formula; system; theory; remark; position of the 0/-1 charge transition level relative to the valence-band maximum of 4H-SiC [eV]; 0/-1 ionization level below the CBM of 4H-SiC [eV]; (0/-1) charge transition level above the VBM of amorphous SiO2 [eV]; (0/-1) charge transition level below the CBM of amorphous SiO2 [eV]
interstitial C near SiO2 on the (0001)/(000-1) faces of 4H-SiC, model 3; 4.9 Å into the amorphous SiO2 from interface 1, the Si face, (0001), of 4H-SiC against SiO2, bonded to 1 O + 1 Si at charge +2, bonded to 1 O + 2 Si at charge -1; HSE06; "one site in one model; includes a wider rearrangement of the stack; this method missed its lab check"; 2.64; 0.49; 5.31; 2.17